DFT results

Crystal	Symmetry	Case	Functional	Remark	Result
MgPSe3	R-3	-	DD-r2SCANH	-	calculated bandgap 3.34 eV
4Hb-TaS₂	P6₃/mmc	+1% equibiaxial strain in (0001)	r2SCAN+rVV10	-	density of electronic states g(E) within roughly 0.4 eV on either side of the Fermi level 0.521 states/eV per atom
trigonal MgHg₅Te₆	P3m1	+1.5% uniaxial deformation along [112̄0], cell otherwise fixed	PBEsol+D3(BJ)	-	energy difference ΔE with respect to the unstrained lattice 1.818 meV/atom; longitudinal stress in uniaxial tension (+) or compression (−) 1.157 GPa
orthorhombic Mn₂CoSi₃	Cmmm	uniaxially strained by +3% along [100]	GGA-PBEsol	-	magnetization M 0.00 μB per atom
BaAsTe2F	C2/m	-	LDA	doubtful: the gap is so narrow that the bands may be crossed or inverted	calculated smallest direct gap 0.297 eV
tetragonal CuAlBr₄	I4̄	in the CuGaBr₄ lattice	AM05	-	elastic stiffness constant C33 16.60 GPa; elastic stiffness constant C44 8.84 GPa; Poisson's ratio (Voigt–Reuss–Hill average) 0.173; v_L (polycrystal) 1.980 km/s; polycrystalline transverse sound velocity 1.245 km/s; Debye temperature derived from elastic moduli 130.0 K
trigonal Mn₆SiC₂F₆	P3̄1m	-	LDA	-	magnetization M 1.44 μB per atom
monoclinic CoAl₂Ga₂	C2/m	-	r²SCAN	-	ρ_calc 5.571 g/cm^3; average nearest-neighbor distance 2.417 Å; lattice parameter a 8.505 Å; lattice parameter b 3.674 Å; length of lattice vector c 9.763 Å; angle between the a and c axes of the conventional cell 99.50 degrees
trigonal HgB₂C₈N₈	P3̄m1	P = 0.5 GPa	HSE06+BSE	-	binding energy E_bind of the lowest momentum-direct exciton 1.878 eV; refractive index at 589 nm including excitonic effects 1.650
hexagonal Zr₆RuTeSe	P6̄	-	r2SCAN-L	-	calculated bandgap 0.00 eV
triclinic Ag₂CdSnSTe₃	P1	-	HSE	-	configurational energy relative to the ordered Cm structure containing 67% unlike pairs -6.111 meV/atom
Ti6W5Ru	Immm	-	PET-OMat-S (machine-learned potential)	without LO-TO splitting	highest-frequency Γ mode without LO–TO splitting 266 1/cm
tetragonal CrFe₅Al₄	P4/mmm	-	AM05	-	calculated bandgap 0.00 eV
monoclinic AsS	C2/c	P = 1.5 GPa	r2SCAN0	-	calculated smallest direct gap 2.855 eV
monoclinic Y₂Al₃Si₂	C2/m	-2.4% equibiaxial strain in (100)	MACE-MPA-0 (machine-learned potential)	-	energy difference ΔE with respect to the unstrained lattice 13.12 meV/atom; mean in-plane stress σ_∥ (positive = tensile) -4.824 GPa
tetragonal Al₅N₂P₂As	I4̄m2	-	PET-OMat-S (machine-learned potential)	-	formation energy from the elements -0.64 eV per atom